Computed values

[DFT-r2SCAN] CoGa3 (P42/mnm), dilute Al solute (remark: it replaces Ga): heat of solution ΔH_sol at the solubility limit = 0.11 eV, solute relaxation volume = -0.6 Å³ per solute atom
[r²SCAN+rVV10 with HSE06 band edges] KTbS2 (#166), substitutional thulium on the terbium site, growth conditions most conducive to defect formation: formation energy (charge +2, Fermi level at VBM) = 0.54 eV, formation energy (charge +1, Fermi level at VBM) = 0.04 eV, formation energy (charge 0, Fermi level at VBM) = 0.05 eV